First-principles data

Crystal & Symmetry & Method & Result \\
\hline
intermetallic HfZr$_4$Ag & P4/mmm & GGA-PBEsol & volume 21 Å³ per atom \\
PdSbF$_6$ & Fm-3m & r²SCAN & lattice constant a 8.443 Å \\